The removal of one surface atom as SiHCl(g) on HCl-adsorbed Si(100) (θ = 5.1 HCl/nm², clean starting surface: p(2×2), buckled dimers) (lateral cell area of 1.18 nm²) was studied in HSE06//r2SCAN+rVV10 (remark: not checked against measurements; a rebuilt layer, which a real surface needn't reach; an upper bound), where its removal energy at the easiest site found, with any ligands taken from the surface equals 3.82 eV.